Calculated properties

crystal  space group  theory  bulk modulus B0 [GPa]  measured
monoclinic Rb2MoO4  -  r²SCAN+rVV10  30  -
CdSb2  I4122  r²SCAN+rVV10  36  -
SrB2S4  P21/c  r2SCAN  51  -
MgBe2As2  P-3m1  r2SCAN  82  -
infinite-layer BaCuO2  -  r²SCAN+U  111  BaCuO2 (Im-3m): bulk modulus 114 GPa
enargite Cu3AsS4  -  r2SCAN  82  -
Zr4Co7Ge6  Im-3m  r2SCAN  164  -
Nd3GaO6  Cmc21  r2SCAN  137  -
double perovskite Ba2MgMoO6  -  r²SCAN+U  134  -
Ti2In2N  R-3m  r2SCAN  116  -
TiFe14Al  Cmmm  r2SCAN  160  -
Pt2AlO6  P42/mnm  r2SCAN  253  -
AgCdInPo3  Cm  r²SCAN+rVV10  38  -
LuSbS3  P21/m  r²SCAN+D4  33  -
ScHf3N4  Cmmm  r2SCAN  265  -
Ca2Rh2Al  C2/c  r2SCAN  78  -
TiNbO4  Cmmm  PBEsol  233  -
ScTiGe4  Amm2  r2SCAN  99  -
Fe6CoSi  R-3m  r2SCAN  183  -
CdMnSn2O6  R3  r2SCAN  155  -
CaAl2O4  P21  r²SCAN+rVV10  84  -
La2ZnTiO6  P21/c  r2SCAN  165  -
h-YInO3  -  r²SCAN+rVV10  162  -
Sc2Se3  Pnma  r²SCAN+rVV10  70  -
AgInTeSe  Cc  r²SCAN+rVV10  49  -
Mg3ZnS4  I-42m  r2SCAN  64  -
Ag3Sb  Pmmn  r2SCAN  84  -
PmCuOSe  P4/nmm  r2SCAN  88  -
Sc2SbS  R-3m  r²SCAN+rVV10  86  -
Cu6InO8  Fm-3m  r2SCAN  150  -
CaAcZn2  Fm-3m  PBEsol  44  -
MgBeSi2P4  I-4  r2SCAN  88  -